Formula	Symmetry	Case	Theory	Remark	Highest-frequency Γ mode without LO–TO splitting [1/cm]
Hf1 S8 Ti2 Zr1	Cmm2, No. 35	-	GGA-PBE	without LO-TO splitting	394
As2 B3 P1	Imm2, No. 44	+1.6% (100) biaxial strain	rev-vdW-DF2	without LO-TO splitting	727
Al2 S1 Se1	P3m1, No. 156	+1.6% (0001) biaxial strain	PBE+D3(BJ)	without LO-TO splitting	470
Ge1 Si5 Sn2	Cm, No. 8	-	GGA-PBE	without LO-TO splitting	428